[RPBE] a single W adatom on Cu(100) under 1.5% of biaxial compression (remark: not checked against measurements; functionals disagree on its spin): E_a for hopping along the fast-diffusion direction = 0.635 eV, E_exch, barrier for swapping with a top-layer atom = 0.658 eV
[r2SCAN+rVV10] single Rh adatom on Rh(111) with 1/4 ML of adsorbed C (remark: not checked against measurements; the slab's magnetism may be an artefact; the added element's arrangement is assumed): E_a for hopping along the fast-diffusion direction = 1.432 eV
[DFT (PBEsol)] a single Cu adatom on one layer of pseudomorphic Cu on Ru(0001) (remark: not checked against measurements; the added element's arrangement is assumed): E_a for hopping along the fast-diffusion direction = 0.088 eV
[RPBE] isolated Zr adatom on the bare TiN(100) surface (remark: the same calculation in r2SCAN+rVV10 missed its lab check on barriers; the program warned about an electronic state): E_a for hopping along the fast-diffusion direction = 0.187 eV
[RPBE] individual F atom on the (111) surface of Al (remark: the same calculation in r2SCAN+rVV10 missed its lab check on barriers): E_a for hopping along the fast-diffusion direction = 0.295 eV
[RPBE] a single Co adatom on Co(0001) with Si in a quarter of its top layer (remark: not checked against measurements; the added element's arrangement is assumed): E_a for hopping along the fast-diffusion direction = 0.128 eV
[RPBE] a single Mo adatom on Mo(110) with Pd in a quarter of its top layer (remark: not checked against measurements; the added element's arrangement is assumed): E_a for hopping along the fast-diffusion direction = 1.201 eV, E_exch, barrier for swapping with a top-layer atom = 0.909 eV
[r2SCAN+rVV10] adsorbed Mo monomer on a pseudomorphic Ag double layer on W(110) (remark: not checked against measurements; a lower site may have been missed; the added element's arrangement is assumed): E_a for hopping along the fast-diffusion direction = 0.219 eV, E_exch, barrier for swapping with a top-layer atom = 0.842 eV